First-principles data

## amorphous In-Ga-Zn oxide (In:Ga:Zn = 1:1:2), O atom (bonded to 1 Ga and 2 Zn at 1.82 to 2.03 Å), defect-free, quenched sample 3
DFT-r2SCAN results
remark: such values missed their lab check; a learned potential made the glass
nuclear quadrupole coupling constant C_Q of ¹⁷O: 5.12 MHz
electric-field-gradient (EFG) asymmetry η: 0.52